First-principles data

r²SCAN+D3 predicts that Be2 N1 [R-3m, No. 166] has a formation enthalpy of -0.48 eV per atom. DFT-r2SCAN gives Au2 Hf1 [P6_222, No. 180] a formation enthalpy of -0.58 eV per atom. DFT-r2SCAN predicts that V3Ru3Os2CuGe [R3m] has a formation enthalpy of -0.25 eV per atom. r²SCAN0 predicts that Sc1 Se2 [C2/m, No. 12] has a formation enthalpy of -1.70 eV per atom.